Calculations on In<sub>4</sub>Ga<sub>2</sub>SbP<sub>5</sub> (space group C2) with LDA (remark: doubtful: it includes the strain energy of another functional's geometry) yield an energy of mixing ΔE<sub>mix</sub> (reference states: In<sub>2</sub>GaP<sub>3</sub> and In<sub>2</sub>GaSb<sub>3</sub>, both in space group P-4m2) of 27.72 meV per atom.